LDA (VWN) gives Ti2Cr (I4/mmm) a calculated band gap E_g of 0.00 eV.